Q: What does r²SCAN give for SrLaAlO4 (strontium lanthanum aluminate) (I4mm)?
A: The band gap pressure coefficient is -8.1 meV/GPa, the calculated V(dE_g/dV) is 1.30 eV, the calculated V(∂E_g^dir/∂V) is 0.88 eV and the bulk modulus is 161 GPa.

Q: What does r2SCAN+U give for F6LiMnTi (P321)?
A: The band gap pressure coefficient is -7.1 meV/GPa, the calculated V(dE_g/dV) is 0.57 eV, the calculated V(∂E_g^dir/∂V) is 0.56 eV, the logarithmic volume derivative of the magnetic moment is 0.04 and the bulk modulus is 81.5 GPa.

Task: estimate the r2SCAN+rVV10 result for BiGaS6Y2 (P21/m).
Answer: band gap pressure coefficient 1.8 meV/GPa, calculated V(dE_g/dV) -0.06 eV, calculated V(∂E_g^dir/∂V) -0.80 eV and bulk modulus 35.4 GPa

Task: estimate the r2SCAN+U result for MoP4O12 (P-1).
Answer: band gap pressure coefficient 2.1 meV/GPa, calculated V(dE_g/dV) -0.06 eV, calculated V(∂E_g^dir/∂V) -0.03 eV, logarithmic volume derivative of the magnetic moment 0.00 and bulk modulus 30.3 GPa

Q: What does r²SCAN give for BC2F2LiO4 (Cmcm)?
A: The band gap pressure coefficient is -54.5 meV/GPa, the calculated V(dE_g/dV) is 0.96 eV, the calculated V(∂E_g^dir/∂V) is 0.67 eV and the bulk modulus is 17.6 GPa.

Q: What does r2SCAN+rVV10 give for ScBr2Cl (C2/m)?
A: The band gap pressure coefficient is -225 meV/GPa, the calculated V(dE_g/dV) is 3.14 eV, the calculated V(∂E_g^dir/∂V) is 3.14 eV and the bulk modulus is 14.0 GPa.

Q: What does r²SCAN give for BiO4Ru (Cmcm)?
A: The band gap pressure coefficient is 0.4 meV/GPa, the calculated V(dE_g/dV) is -0.05 eV, the calculated V(∂E_g^dir/∂V) is -0.06 eV, the logarithmic volume derivative of the magnetic moment is 0.07 and the bulk modulus is 127 GPa.

Task: estimate the r²SCAN result for MgSnMoO6 (P42nm).
Answer: band gap pressure coefficient -4.9 meV/GPa, calculated V(dE_g/dV) 0.84 eV, calculated V(∂E_g^dir/∂V) 0.84 eV and bulk modulus 171 GPa